Simulation summary

formula; functional; remark; unit-cell parameter c [angstrom]; measured
scheelite-type NaReO4; PBEsol; doubtful; 11.55; a = 5.373, c = 11.763 Å (tetragonal)